Crystal  Space group  Functional  Drude ħω_p (ab-plane component) [eV]  Bare c-axis plasma frequency ω$_{p}$,c [eV]  Directionally averaged resistivity–mean free path product [10⁻¹⁶ Ω m²]  Resistivity–mean free path product in the basal plane [10⁻¹⁶ Ω m²]  ρλ along the c-axis [10⁻¹⁶ Ω m²]  Poisson's ratio (Hill)
Hf2TiSb  P4/mmm  DFT-PBEsol  3.070  4.126  12.11  13.51  10.04  0.298
MgTiCu$_{2}$  P4/mmm  DFT-PBEsol  4.561  4.860  10.89  10.82  11.03  0.320